{"formula": "transition state for the gas-phase silylation reaction SiH₂I₂ + SiHCl₃ → SiH₂ISiCl₃ + HI", "case": "singlet path", "xc": "ωB97X-D3(BJ)", "distance between the Si and I atoms of the bond being broken [angstrom]": 2.88, "Mayer bond index of the breaking Si···I bond": 0.54, "distance between the H and Si atoms of the bond being broken [angstrom]": 1.73, "Mayer bond index of the breaking H···Si bond": 0.35, "length of the forming Si–Si bond [angstrom]": 2.67, "Mayer bond order of the nascent Si–Si bond": 0.44}
{"formula": "TS for the homogeneous vapor-phase exchange of ligands that converts TaH₂I₃ and SiH₄ into TaH₃I₂ and SiH₃I", "case": "singlet path", "xc": "ωB97X-D3(BJ)", "distance between the Si and I atoms of the bond being made [angstrom]": 2.66, "Si–I Mayer bond order (forming bond)": 0.72}